Simulation summary

When Mg substituting for In in spinel CdIn2O4 (Fd-3m) (25% Mg) is calculated with PBEsol, the theoretical maximum bandgap in the neighbourhood of the Fermi energy is 1.354 eV and the theoretical occupied-unoccupied gap is 0.000 eV.

We ran HISS on PbMnSc (No. 129) and found that its density of states within about 0.4 eV of the Fermi energy is 0.255 states/eV per atom, its spin polarization around the Fermi energy is -36.82 % and its maximum site-projected spin moment is 4.451 μ_B.